Computed values

formula & space group & functional & remark & result \\
\hline
cubic ZrCa6O8 & Fm-3m & r²SCAN & without LO-TO splitting & highest Γ-point phonon frequency 608 cm-1 \\
tetragonal PbSi4C5 & I-4m2 & GFN1-xTB (tight binding) & - & calculated band gap 1.95 eV \\
Sr2Si3GeO10 & P-1 & HSE & - & calculated band gap 5.81 eV \\
orthorhombic Ir2GeSb & Pmc2_1 & r²SCAN & - & ΔE_f -0.28 eV atom⁻¹ \\